Crystal & System & Functional & Remark & Result \\
\hline
amorphous HfO2 surface with an OH density of 6.7 nm⁻² & dichlorobis(cyclopentadienyl)hafnium adsorbed on a full inhibitor layer of aniline (bound by aniline + OH* → C6H6N* + H2O; 4.2 per nm²), 1.19 nm² cell & transition-state theory on r²SCAN+rVV10 & not checked against measurements; one patch of a glass that a learned potential made; with estimated vibrations & activation energy for molecular desorption from the Arrhenius equation at 250 °C 0.62 eV; lg(A/s⁻¹) for desorption of the undissociated molecule, T = 250 °C 17.6; log10(k_des/s⁻¹) for molecular desorption at 150 °C 10.2; log10(k_des/s⁻¹) for molecular desorption at 250 °C 11.6; log10(k_des/s⁻¹) for molecular desorption at 350 °C 12.6 \\
bare Mo(110) & trimethylaluminium adsorbed, 1.12 nm² cell & transition-state theory on rev-vdW-DF2//r²SCAN+rVV10 & this method missed its lab check on desorption; a lower, reacted state exists & activation energy for molecular desorption from the Arrhenius equation at 250 °C 1.83 eV; log10(k_des/s⁻¹) for molecular desorption at 150 °C -2.3; log10(k_des/s⁻¹) for molecular desorption at 250 °C 1.9; log10(k_des/s⁻¹) for molecular desorption at 350 °C 4.8; log10(k_des/s⁻¹) for molecular desorption at 450 °C 6.8 \\
clean Ru(0001) surface & (cyclopentadienyl)trimethoxohafnium adsorbed on a full inhibitor layer of aniline (bound by aniline → C6H6N* + ½ H2; 1.9 per nm²), less one molecule per cell,, 1.57 nm² cell & transition-state theory on optB88-vdW//r²SCAN+rVV10 & not checked against measurements; with estimated vibrations & activation energy for molecular desorption from the Arrhenius equation at 250 °C 1.63 eV; log10(k_des/s⁻¹) for molecular desorption at 150 °C 3.6; log10(k_des/s⁻¹) for molecular desorption at 250 °C 7.4; log10(k_des/s⁻¹) for molecular desorption at 350 °C 9.9 \\
amorphous SiO2 surface with an OH density of 4.1 nm⁻² & Mo(CO)6 adsorbed on a full inhibitor layer of acetic acid (bound by AcOH + OH* → C2H3O2* + H2O; 3.4 per nm²), less one molecule per cell,, 1.45 nm² cell & transition-state theory on r²SCAN+rVV10 & not checked against measurements; one patch of a glass that a learned potential made; the slab has a lower form; with estimated vibrations & activation energy for molecular desorption from the Arrhenius equation at 250 °C 0.54 eV; lg(A/s⁻¹) for desorption of the undissociated molecule, T = 250 °C 16.4; log10(k_des/s⁻¹) for molecular desorption at 150 °C 10.0; log10(k_des/s⁻¹) for molecular desorption at 250 °C 11.2; log10(k_des/s⁻¹) for molecular desorption at 350 °C 12.1 \\